crystal; system; functional; remark; result
an isolated pair of neutral Ge and Lu atoms; lowest electronic state found, positive if the Lu end is positive; scalar-relativistic r2SCAN; -; μ at 2.4 Å separation 2.54 D
gaseous Hf(OSiH2OSiH2OH)(MeCp)2(CH3); -; ωB97X-D3(BJ); -; net dipole moment 3.77 D
isolated neutral B–Cu atom pair; lowest electronic state found, positive if the Cu end is positive; scalar-relativistic r2SCAN; -; "μ at 0.1 Å separation -1.54 D; μ at 0.125 Å separation -1.24 D; μ at 0.15 Å separation -1.00 D; μ at 0.2 Å separation -0.97 D; μ at 0.25 Å separation -1.28 D; μ at 0.3 Å separation -1.66 D"
gaseous WF6; from the crystal with space group Pnma, 4 formula units per primitive cell; rev-vdW-DF2; -; "permanent electric dipole moment (μ) 0.00 D; lowest ω_harm 131 cm^-1; mean bond length ⟨d(W–F)⟩ 1.863 Å"
gaseous WOF4(NCMe); NCMe: acetonitrile; PBE0-D3(BJ); -; "permanent electric dipole moment 8.05 D; HOMO eigenvalue -10.38 eV; calculated ε_LUMO − ε_HOMO 7.57 eV; zero-point vibrational correction 157.2 kJ/mol; entropy at 298 K and standard pressure 461 J/(mol K); harmonic ν̃ of the most intense IR band 675 cm^-1"
gaseous Ni(NH2NH)Cl; -; ωB97X-D3(BJ); a ground state's spin is unsure; net dipole moment 5.96 D
gaseous BMe2(OPh); -; PBE0-D3(BJ); -; "permanent electric dipole moment 0.94 D; HOMO eigenvalue -6.94 eV; calculated ε_LUMO − ε_HOMO 6.52 eV; zero-point vibrational correction 454.5 kJ/mol; entropy at 298 K and standard pressure 420 J/(mol K); harmonic ν̃ of the most intense IR band 1363 cm^-1"
an isolated pair of neutral He and Pt atoms; lowest electronic state found, positive if the Pt end is positive; scalar-relativistic r2SCAN; -; "μ at 0.8 Å separation 1.17 D; μ at 0.9 Å separation 1.04 D; μ at 1 Å separation 0.92 D; μ at 1.1 Å separation 0.80 D; μ at 1.2 Å separation 0.69 D; μ at 1.3 Å separation 0.58 D"
isolated neutral H–Sn atom pair; lowest electronic state found, positive if the Sn end is positive; scalar-relativistic r2SCAN; -; "μ at 0.6 Å separation -0.11 D; μ at 0.7 Å separation -0.22 D; μ at 0.8 Å separation -0.27 D; μ at 0.9 Å separation -1.63 D; μ at 1 Å separation -1.57 D; μ at 1.1 Å separation -1.42 D"
isolated neutral S–Co atom pair; lowest electronic state found, positive if the Co end is positive; scalar-relativistic r2SCAN; -; "μ at 1.1 Å separation 0.86 D; μ at 1.2 Å separation 1.28 D; μ at 1.3 Å separation 1.66 D; μ at 1.4 Å separation 2.03 D; μ at 1.5 Å separation 2.38 D; μ at 1.6 Å separation 2.77 D"
gaseous ScCl2(SMe); name: dichloro(methanethiolato)scandium; ωB97M-V without VV10//ωB97X-D3(BJ); -; net dipole moment 1.92 D
isolated neutral Si–Xe atom pair; lowest electronic state found, positive if the Xe end is positive; scalar-relativistic r2SCAN; -; "μ at 2 Å separation 3.98 D; μ at 2.2 Å separation 3.67 D; μ at 2.4 Å separation 3.24 D; μ at 2.6 Å separation 2.78 D; μ at 2.8 Å separation 2.32 D"